NaPdSe in Pbam
functional: r²SCAN
volume per atom: 21 Å³/atom

KIrSe2 in P6_3/mmc, no. 194
functional: GGA-PBE
volume per atom: 24 Å³/atom

Mn3Rh4Al in P4/mmm
functional: r²SCAN
volume per atom: 14 Å³/atom

Hf4Ta2O13 in P-1, no. 2
functional: HSE06
volume per atom: 10 Å³/atom

ZrNi4As2 in P4_2/mnm, no. 136
functional: r²SCAN
volume per atom: 13 Å³/atom

K2Ti2O5 in P4/nmm, no. 129
functional: r²SCAN
volume per atom: 15 Å³/atom

full-Heusler TiMnRh2
functional: r²SCAN
volume per atom: 14 Å³/atom

Sc5NiPb3 in P6_3/mcm, no. 193
functional: r²SCAN
volume per atom: 22 Å³/atom